diamond cubic silicon [Fd-3m], complex of substitutional In and Fe in an interstitial position (In_Si–Fe_i), charge 0, spin 3/2, about C2v symmetry, nucleus: Si with 4 Si at 2.35 to 2.39 Å and 1 Fe at 2.81 Å, 2.81 Å from the atom with the most spin by PBEsol on HSE06 geometries → net spin within the atom's Voronoi cell -0.008 electrons